Computed values

Mo3Ag (P2/m) | DFT-r2SCAN | heat of formation 0.41 eV/atom